Computed values

| Compound | Functional | Remark | Result |
|---|---|---|---|
| amorphous HfO2 with a crystalline Mo3Ru metal gate, with 4.5 O/nm² at the interface | DFT (r2SCAN) | a learned potential made the glass | workfunction of the detached gate metal 5.378 eV; unrelaxed work of separation 2.896 J m⁻² |
| crystalline Lu on amorphous Al2O3 | DFT (r2SCAN) | a learned potential made the glass | workfunction of the detached gate metal 3.176 eV; unrelaxed work of separation 5.304 J m⁻² |
| crystalline NbN on amorphous HfSiO4 with 7 O/nm² between them | DFT (r2SCAN) | a learned potential made the glass | workfunction of the detached gate metal 6.161 eV |
| amorphous HfO2 with an Al3Zr metal gate | DFT (r2SCAN) | a learned potential made the glass | workfunction of the detached gate metal 4.109 eV; unrelaxed work of separation 1.893 J m⁻² |
| crystalline Hf3VC4 on amorphous Al2O3 with 7 O/nm² between them | DFT (r2SCAN) | a learned potential made the glass | workfunction of the detached gate metal 4.882 eV |
| amorphous ZrO2 with a largely disordered CrHf metal gate, with 4.5 O/nm² at the interface | DFT (r2SCAN) | a learned potential made the glass | workfunction of the detached gate metal 3.914 eV |
| amorphous ZrO2 with a largely disordered Ba metal gate, with 2 O/nm² at the interface | DFT (r2SCAN) | a learned potential made the glass | workfunction of the detached gate metal 2.493 eV; unrelaxed work of separation 3.258 J m⁻² |
| amorphous HfO2 with a crystalline Cu3W metal gate, with 4.5 O/nm² at the interface | DFT (r2SCAN) | a learned potential made the glass | workfunction of the detached gate metal 5.617 eV; unrelaxed work of separation 2.669 J m⁻² |
| crystalline Ta3YN4 on amorphous ZrO2 | DFT (r2SCAN) | a learned potential made the glass | workfunction of the detached gate metal 3.015 eV; unrelaxed work of separation 1.846 J m⁻² |
| amorphous ZrO2 with a Zr3Pt metal gate | DFT (r2SCAN) | a learned potential made the glass | workfunction of the detached gate metal 3.415 eV; unrelaxed work of separation 4.097 J m⁻² |
| amorphous HfO2 with an Al3Si metal gate | DFT (r2SCAN) | a learned potential made the glass | workfunction of the detached gate metal 4.164 eV; unrelaxed work of separation 2.277 J m⁻² |
| amorphous Al2O3 with a crystalline Ta3W metal gate, with 7 O/nm² at the interface | DFT (r2SCAN) | a learned potential made the glass | workfunction of the detached gate metal 5.102 eV; unrelaxed work of separation 2.263 J m⁻² |
| crystalline Ti3Ag on amorphous HfO2 with 2 O/nm² between them | DFT (r2SCAN) | a learned potential made the glass | workfunction of the detached gate metal 3.982 eV; unrelaxed work of separation 3.976 J m⁻² |
| amorphous ZrO2 with a largely disordered Zn metal gate, with 7 O/nm² at the interface | DFT (r2SCAN) | a learned potential made the glass | workfunction of the detached gate metal 4.796 eV |
| crystalline Mo3Ta on amorphous ZrO2 with 2 O/nm² between them | DFT (r2SCAN) | a learned potential made the glass | workfunction of the detached gate metal 4.853 eV; unrelaxed work of separation 3.141 J m⁻² |
| largely disordered Pb3Ni on amorphous ZrO2 | DFT (r2SCAN) | a learned potential made the glass | workfunction of the detached gate metal 3.924 eV; unrelaxed work of separation 0.347 J m⁻² |
| amorphous HfO2 with a crystalline Ti3Ir metal gate, with 7 O/nm² at the interface | DFT (r2SCAN) | a learned potential made the glass | workfunction of the detached gate metal 4.135 eV; unrelaxed work of separation 4.410 J m⁻² |
| amorphous Al2O3 with a crystalline Ti3Nb metal gate | DFT (r2SCAN) | a learned potential made the glass | workfunction of the detached gate metal 4.048 eV; unrelaxed work of separation 4.363 J m⁻² |
| amorphous Al2O3 with a crystalline Ti3WC4 metal gate | DFT (r2SCAN) | a learned potential made the glass | workfunction of the detached gate metal 3.772 eV; unrelaxed work of separation 0.934 J m⁻² |
| amorphous HfO2 with a Tc3Sb metal gate | DFT (r2SCAN) | a learned potential made the glass | workfunction of the detached gate metal 4.475 eV; unrelaxed work of separation 0.487 J m⁻² |
| amorphous Al2O3 with a largely disordered LuTi metal gate, with 4.5 O/nm² at the interface | DFT (r2SCAN) | a learned potential made the glass | workfunction of the detached gate metal 3.188 eV |
| amorphous ZrO2 with a crystalline TaWN2 metal gate | DFT (r2SCAN) | a learned potential made the glass | workfunction of the detached gate metal 4.830 eV; unrelaxed work of separation 1.687 J m⁻² |
| amorphous HfO2 with a crystalline Ti3TaN4 metal gate, with 2 O/nm² at the interface | DFT (r2SCAN) | a learned potential made the glass | workfunction of the detached gate metal 4.490 eV; unrelaxed work of separation 3.405 J m⁻² |
| amorphous HfO2 with a crystalline WAlN2 metal gate, with 7 O/nm² at the interface | DFT (r2SCAN) | a learned potential made the glass | workfunction of the detached gate metal 6.135 eV |